At the HSE06 level, a Nb_{Hf} center in Hf₂ZrTaSi₂ (space group Fmm2) (1/12 substitution) shows an electronic density of states near the Fermi level (within about 0.4 eV) of 0.355 states/eV per atom.
At the HSE06 level, the AuAg₅(101̄0) surface (space group P6̄2m) (film thickness 4.3 Å) shows a computed band gap of 0.00 eV.
According to TASK, the Mg₃Hf₂TiN₆(100) surface (space group C2/m) (film thickness 13.2 Å) has an E_vac − E_CBM of 1.90 eV.
At the r²SCAN level, AgAlS₂ (space group R3̄m) shows a formation energy of -0.88 eV/atom.
At the r2SCAN+D3(BJ) level, Zn₅HgS₆ (space group P1) shows an electron effective mass of 0.17 m_e.
At the r²SCAN level, a neutral Ti vacancy (site 3 of 3) in Ti5Te (space group Cmmm) (36-atom cell) shows an electronic density of states near the Fermi level (within about 0.4 eV) of 1.181 states/eV per atom.
According to r²SCAN, a neutral In_{Sn} center (next to 3 Ag, 3 In and 6 Sn) in Ag₃In₇Sn₂ (space group P3m1) (36-atom supercell, referenced to the pure elements) (remark: doubtful: it includes the strain energy of another functional's geometry) has an energy of formation of -0.16 eV.
According to rVV10, a Br_{Te} center (site 1 of 4) in TaMoSe₂Te₂ (space group P3m1) (1/12 substitution) has a lattice constant a of 3.542 Å, a c-axis length of 27.02 Å, an average distance from the impurity site to the 3 nearest atoms of 2.666 Å and a relative change in mean atomic volume of -0.876 %.
According to r2SCAN+D3(BJ)-ATM, the LaAg₂Al₂(100) surface (space group P4/nmm) (film thickness 11.0 Å) has an electron work function of 3.81 eV.
According to PBEsol, the Mg₂In₅Bi(100) surface (space group Pbam) (film thickness 6.8 Å) has a nearest-neighbor distance averaged over all atoms of 3.047 Å, a distance between the top and bottom atomic planes of the slab of 5.794 Å and a minimum distance between any two atoms of 3.004 Å.
According to PET-OMat-S (machine-learned potential), Sr₂ZnGeN (space group P2₁/m) (remark: without LO-TO splitting) has a highest optical phonon frequency at Γ of 546 cm^-1.
According to LDA, a sheet of MgBi₂Te₄ (space group R3̄m) (1 monolayer) has an E_vac − E_CBM of 4.27 eV.
At the r²SCAN level, Ni₂Ge (space group P6̄2m) shows a volume per atom of 11.7 A^3/atom.
At the PBEsol level, the PdNi₂Al₃(101) surface (space group P4/mmm) (film thickness 13.8 Å) shows a specific surface energy of 2.19 J m⁻².
At the r2SCAN+rVV10 level, the (10-11) surface of NaMnCl3 (space group R-3) (10.8 Å film) shows a specific surface energy of 0.40 J m⁻².
At the r2SCAN+rVV10 level, a Cu_{Ru} center in SrRu₂GeAs (space group I4mm) (1/10 substitution) shows an electronic density of states near the Fermi level (within about 0.4 eV) of 0.395 states/eV per atom.
According to r2SCAN+SOC, a neutral Al vacancy in Pd3Al (space group P4/mbm) (32-atom cell) has an electronic density of states near the Fermi level (within about 0.4 eV) of 0.655 states/eV per atom.
At the r²SCAN level, a Zn_{Pt} center (next to 2 Pt, 4 Si, 4 Ti and 2 Zr) in ordered Zr₀.₅Ti₀.₅PtSi (space group Pmc2₁) (1/8 substitution) shows a substitution energy of 2.13 eV.
At the r²SCAN level, a (110) film of Ba2CaTeO6 (about 12 Å thick, with Se for the outermost O) shows an E_vac − E_CBM of 3.82 eV.
According to RS-DDH, K2LiGaF6 (space group Fm-3m) has a computed widest band gap in the vicinity of the Fermi level of 12.13 eV and a computed occupied-unoccupied gap of 12.13 eV.
According to vdW-DF2, Au substituting for Pd in Ba4PdCuZn2 (space group P-6m2) (1 in 4) has an electronic density of states near the Fermi level (within about 0.4 eV) of 0.915 states/eV per atom.
According to PBEsol, a neutral Sb_{Ca} center in Ca₂Pt₃Sb (space group R3̄m) (24-atom simulation cell) has an electronic density of states near the Fermi level (within about 0.4 eV) of 0.401 states/eV per atom.
According to HSE06, Sb substituting for Se (site 1 of 4) in Zn3Ga2Se6 (space group R3) (1 in 18) has a computed widest band gap in the vicinity of the Fermi level of 1.413 eV and a computed occupied-unoccupied gap of 0.000 eV.
At the SCAN+rVV10 level, BeZnS₂ (space group Pna2₁) shows a hole effective mass m_h* harmonically averaged over directions of 0.577 m_e.
According to r2SCAN+SOC, a neutral V_{Pd} center (site 3 of 3) in Pd₅CuIn₂ (space group Pbam) (32-atom simulation cell) has an electronic density of states near the Fermi level (within about 0.4 eV) of 0.341 states/eV per atom.
According to HSE06, the CsCNSe(010) surface (space group Pnma) (film thickness 12.7 Å) has a specific surface energy of 0.07 J m⁻².
At the PBEsol level, P substituting for Sb in a sheet of SbBO3 (1 in 6) (remark: doubtful) shows an E_vac − E_CBM of 2.60 eV.
At the LDA level, the Ti₂ZnAl₃(100) surface (space group Cmmm) (film thickness 3.8 Å) (remark: doubtful: it includes the strain energy of another functional's geometry) shows a specific surface energy of 2.23 J m⁻².
At the WC level, RbH₄VO₂F₄ (space group C2/c) shows a largest single-site spin moment (m_max) of 1.793 μ_B.
According to PET-OMat-S (machine-learned potential), ScZr₄In₅ (space group P4/mmm) has a polycrystalline shear modulus in the Voigt-Reuss-Hill approximation of 44.91 GPa, an aggregate Young's modulus Y (VRH) of 114.7 GPa, an elastic stiffness constant C11 of 134.8 GPa, an elastic stiffness constant C12 of 51.76 GPa, an elastic stiffness constant C13 of 67.67 GPa and an elastic stiffness constant C33 of 129.9 GPa.
According to r2SCAN+SOC, TiTa₂B₄ (space group Immm) has an electronic density of states near the Fermi level (within about 0.4 eV) of 0.181 states/eV per atom.
According to PBEsol, Zr₅ScNbRh₅ (space group P1) (closely spaced impurity pair) has an electronic density of states near the Fermi level (within about 0.4 eV) of 0.715 states/eV per atom and a defect–defect interaction energy (negative if attractive) of -0.110 eV.